Computed values

Within r2SCAN, RhPt2Au in No. 123 is found to have a bulk resistivity times mean free path along the axis where the product is largest of 9.97 ×10⁻¹⁶ Ω m² and a spin polarization of the current of 9 %.

TbIrGe in No. 62 was studied in r2SCAN, where its bulk resistivity times mean free path along the axis where the product is largest equals 34.5 ×10⁻¹⁶ Ω m².

MnAu2Zn5 in No. 139 was studied in r2SCAN, where its bulk resistivity times mean free path along the axis where the product is largest equals 29.4 ×10⁻¹⁶ Ω m².

Ca6Al7 in No. 166 was studied in r2SCAN, where its bulk resistivity times mean free path along the axis where the product is largest equals 41.4 ×10⁻¹⁶ Ω m².

Ni12AlGe3 in No. 123 was studied in r2SCAN, where its bulk resistivity times mean free path along the axis where the product is largest equals 38.1 ×10⁻¹⁶ Ω m² and its spin polarization of the current equals 27 %.

SrCu2Sb2 in P4/nmm was studied in r2SCAN, where its bulk resistivity times mean free path along the axis where the product is largest equals 52.4 ×10⁻¹⁶ Ω m².

Within r2SCAN, AgNiS2 in No. 166 is found to have a bulk resistivity times mean free path along the axis where the product is largest of 323 ×10⁻¹⁶ Ω m².

Zr2FeRu5B2 in No. 127 was studied in r2SCAN, where its bulk resistivity times mean free path along the axis where the product is largest equals 30.8 ×10⁻¹⁶ Ω m².

Hf6RuAs2 in No. 189 was studied in r2SCAN, where its bulk resistivity times mean free path along the axis where the product is largest equals 33.6 ×10⁻¹⁶ Ω m².

Within r2SCAN, Co4GeN in C2/c is found to have a bulk resistivity times mean free path along the axis where the product is largest of 38.2 ×10⁻¹⁶ Ω m².

Ca4MgN in No. 63 was studied in r2SCAN+rVV10, where its bulk resistivity times mean free path along the axis where the product is largest equals 55.4 ×10⁻¹⁶ Ω m² and its spin polarization of the current equals -31 %.

Within r2SCAN, Ti5Pd4In in No. 47 is found to have a bulk resistivity times mean free path along the axis where the product is largest of 22.2 ×10⁻¹⁶ Ω m².

V3CoNi2 in No. 123 was studied in r2SCAN, where its bulk resistivity times mean free path along the axis where the product is largest equals 15.1 ×10⁻¹⁶ Ω m².

Ti5Mn4In in No. 123 was studied in r2SCAN, where its bulk resistivity times mean free path along the axis where the product is largest equals 38.7 ×10⁻¹⁶ Ω m² and its spin polarization of the current equals -19 %.

Within r2SCAN, CaMg9Pd3 in No. 12 is found to have a bulk resistivity times mean free path along the axis where the product is largest of 19.5 ×10⁻¹⁶ Ω m².

CoGa3 in Pnma was studied in r2SCAN, where its bulk resistivity times mean free path along the axis where the product is largest equals 20.7 ×10⁻¹⁶ Ω m².

Within r2SCAN, Ta4Fe5Zn in No. 123 is found to have a bulk resistivity times mean free path along the axis where the product is largest of 199 ×10⁻¹⁶ Ω m².

Within r2SCAN, Zr2Ru3In in No. 123 is found to have a bulk resistivity times mean free path along the axis where the product is largest of 15.4 ×10⁻¹⁶ Ω m².

Y3Co7Zn2 in No. 166 was studied in r2SCAN, where its bulk resistivity times mean free path along the axis where the product is largest equals 21.4 ×10⁻¹⁶ Ω m² and its spin polarization of the current equals 46 %.

Nb5W2Mo5 in No. 12 was studied in r2SCAN, where its bulk resistivity times mean free path along the axis where the product is largest equals 9.00 ×10⁻¹⁶ Ω m².

LaPt2Ga2 in No. 139 was studied in r2SCAN, where its bulk resistivity times mean free path along the axis where the product is largest equals 23.4 ×10⁻¹⁶ Ω m².

CaPdAs in No. 109 was studied in r2SCAN, where its bulk resistivity times mean free path along the axis where the product is largest equals 27.3 ×10⁻¹⁶ Ω m².

ScZr3C2S2 in No. 156 was studied in r2SCAN, where its bulk resistivity times mean free path along the axis where the product is largest equals 48.5 ×10⁻¹⁶ Ω m².

Hf3Mn2Ga6 in No. 59 was studied in r2SCAN, where its bulk resistivity times mean free path along the axis where the product is largest equals 50.1 ×10⁻¹⁶ Ω m².